Calculated properties

Within HSE06 on r2SCAN geometries, an H atom (neighbours Ga at 1.62 Å (which has 4 O); nearest O at 2.50 and 2.51 Å) at interstitial H (charge -1; as H on metal; nearest metals Ga at 1.6 Å, Zn at 2.4 Å, Zn at 2.4 Å, Zn at 2.8 Å and In at 3.0 Å) in amorphous InGaZnO4 of low density (5.24 g/cm³) (remark: such values missed their lab check, which had only other elements; a learned potential made the glass; usually not the lowest form at this charge) is found to have a C_Q(²H) of 0.061 MHz and a ηQ of 0.15.